Simulation summary

DFT-LDA run on Sb2SeTe2, two-dimensional structure, 180°-twisted bilayer, Te-on-Se stacking (remark: doubtful) finished: IP = 5.37 eV
HSEsol run on SnS2, two-dimensional structure, two monolayers in the same orientation, sulfur above tin finished: IP = 7.35 eV
HSE06 hybrid DFT run on MoTe2, sheet, two layers, turned 180°, Te over a hollow finished: IP = 5.22 eV
DFT (PBE) run on PtSSe, two-dimensional structure, two monolayers in the same orientation, sulfur above selenium (remark: doubtful) finished: IP = 4.92 eV
HSE06@PBE run on WSeTe, two-dimensional structure, 180°-twisted bilayer with Se in the hollow position (remark: doubtful) finished: IP = 4.25 eV
DFT (PBE) run on In2TeSe, sheet, two layers, parallel, Se over Te (remark: doubtful) finished: IP = 4.98 eV
r²SCAN+D3(BJ) run on GaSe, sheet finished: IP = 6.14 eV
HSEsol run on PtSe2, two-dimensional structure, bilayer, 180° twist, Se on top of Se finished: IP = 5.92 eV
PBE+D3(BJ) run on ScBiSe2Te, two-dimensional structure, bilayer, twist angle 180°, Te above subsurface Se (remark: doubtful) finished: IP = 6.19 eV
DFT-LDA run on InS, sheet, two layers, parallel, S over a hollow finished: IP = 6.30 eV
PBE+D3(BJ) run on Sb2Se2Te, two-dimensional structure, 180°-twisted bilayer, Se-on-Sb stacking (remark: doubtful) finished: IP = 4.57 eV
DFT-LDA run on MoSe2, sheet, two layers, parallel, Se over Se finished: IP = 5.55 eV
LAK run on WS2, two-dimensional structure, bilayer, 180° twist, S on top of S finished: IP = 5.65 eV
HSE06 hybrid DFT run on MoS2, two-dimensional structure, bilayer, 180° twist, S on top of S finished: IP = 6.12 eV
PBE+D3(BJ) run on HfS2, two-dimensional structure, bilayer, 180° twist, S on top of S finished: IP = 6.32 eV
DFT-LDA run on ZrS2, two-dimensional structure, bilayer, 180° twist, S on top of S finished: IP = 6.53 eV